crystal	symmetry	method	result
BiFeO4	I41md	r²SCAN+U	√⟨u_c²⟩ of Bi at 298 K 0.060 Å; Bi RMS displacement ⊥ c at 298 K 0.063 Å; √⟨u_c²⟩ of Fe at 298 K 0.065 Å; Fe RMS displacement ⊥ c at 298 K 0.075 Å; √⟨u_c²⟩ of O at 298 K 0.075 Å; O RMS displacement ⊥ c at 298 K 0.089 Å
Ba7Ge(BO3)6	R-3	r²SCAN	√⟨u_c²⟩ of Ba at 298 K 0.102 Å; Ba RMS displacement ⊥ c at 298 K 0.099 Å; √⟨u_c²⟩ of Ge at 298 K 0.068 Å; Ge RMS displacement ⊥ c at 298 K 0.075 Å; √⟨u_c²⟩ of B at 298 K 0.084 Å; B RMS displacement ⊥ c at 298 K 0.089 Å
BiSb2Te3	P-3m1	r²SCAN+rVV10	√⟨u_c²⟩ of Bi at 298 K 0.141 Å; Bi RMS displacement ⊥ c at 298 K 0.110 Å; √⟨u_c²⟩ of Sb at 298 K 0.141 Å; Sb RMS displacement ⊥ c at 298 K 0.110 Å; √⟨u_c²⟩ of Te at 298 K 0.117 Å; Te RMS displacement ⊥ c at 298 K 0.102 Å
CaZn(TeO3)2	C2/c	r²SCAN+rVV10	r.m.s. amplitude of vibration of calcium parallel to the a axis at 298 K 0.121 Å; RMS atomic displacement (Ca, b axis, 298 K) 0.136 Å; √⟨u_c²⟩ of Ca at 298 K 0.101 Å; r.m.s. amplitude of vibration of zinc parallel to the a axis at 298 K 0.135 Å; RMS atomic displacement (Zn, b axis, 298 K) 0.142 Å; √⟨u_c²⟩ of Zn at 298 K 0.103 Å
RbErZnTe3	Cmcm	r²SCAN+rVV10	r.m.s. amplitude of vibration of rubidium parallel to the a axis at 298 K 0.139 Å; RMS atomic displacement (Rb, b axis, 298 K) 0.145 Å; √⟨u_c²⟩ of Rb at 298 K 0.197 Å; r.m.s. amplitude of vibration of erbium parallel to the a axis at 298 K 0.100 Å; RMS atomic displacement (Er, b axis, 298 K) 0.133 Å; √⟨u_c²⟩ of Er at 298 K 0.107 Å
MnP2O6	C2/c	r²SCAN+U	r.m.s. amplitude of vibration of manganese parallel to the a axis at 298 K 0.097 Å; RMS atomic displacement (Mn, b axis, 298 K) 0.088 Å; √⟨u_c²⟩ of Mn at 298 K 0.103 Å; r.m.s. amplitude of vibration of phosphorus parallel to the a axis at 298 K 0.091 Å; RMS atomic displacement (P, b axis, 298 K) 0.083 Å; √⟨u_c²⟩ of P at 298 K 0.101 Å
KCr3S5	C2/m	r²SCAN	r.m.s. amplitude of vibration of sulfur parallel to the a axis at 298 K 0.086 Å; RMS atomic displacement (S, b axis, 298 K) 0.076 Å; √⟨u_c²⟩ of S at 298 K 0.082 Å
Y3ONSe2	C2/m	r²SCAN	r.m.s. amplitude of vibration of yttrium parallel to the a axis at 298 K 0.075 Å; RMS atomic displacement (Y, b axis, 298 K) 0.070 Å; √⟨u_c²⟩ of Y at 298 K 0.075 Å; r.m.s. amplitude of vibration of oxygen parallel to the a axis at 298 K 0.077 Å; RMS atomic displacement (O, b axis, 298 K) 0.078 Å; √⟨u_c²⟩ of O at 298 K 0.081 Å
AgTa3O8	Ibam	r²SCAN	r.m.s. amplitude of vibration of silver parallel to the a axis at 298 K 0.133 Å; RMS atomic displacement (Ag, b axis, 298 K) 0.097 Å; √⟨u_c²⟩ of Ag at 298 K 0.140 Å; r.m.s. amplitude of vibration of tantalum parallel to the a axis at 298 K 0.058 Å; RMS atomic displacement (Ta, b axis, 298 K) 0.059 Å; √⟨u_c²⟩ of Ta at 298 K 0.055 Å
Rb2AgNbSe4	Fddd	r²SCAN+rVV10	r.m.s. amplitude of vibration of niobium parallel to the a axis at 298 K 0.100 Å; RMS atomic displacement (Nb, b axis, 298 K) 0.129 Å; √⟨u_c²⟩ of Nb at 298 K 0.129 Å; r.m.s. amplitude of vibration of selenium parallel to the a axis at 298 K 0.135 Å; RMS atomic displacement (Se, b axis, 298 K) 0.164 Å; √⟨u_c²⟩ of Se at 298 K 0.160 Å
Sr2Bi2Ti2OF2	I4/mmm	r²SCAN	√⟨u_c²⟩ of Sr at 298 K 0.111 Å; Sr RMS displacement ⊥ c at 298 K 0.090 Å; √⟨u_c²⟩ of Bi at 298 K 0.078 Å; Bi RMS displacement ⊥ c at 298 K 0.088 Å; √⟨u_c²⟩ of Ti at 298 K 0.091 Å; Ti RMS displacement ⊥ c at 298 K 0.083 Å
Hf3GeN2	P6_3/mmc	r²SCAN	√⟨u_c²⟩ of Hf at 298 K 0.060 Å; Hf RMS displacement ⊥ c at 298 K 0.057 Å; √⟨u_c²⟩ of Ge at 298 K 0.057 Å; Ge RMS displacement ⊥ c at 298 K 0.111 Å; √⟨u_c²⟩ of N at 298 K 0.067 Å; N RMS displacement ⊥ c at 298 K 0.063 Å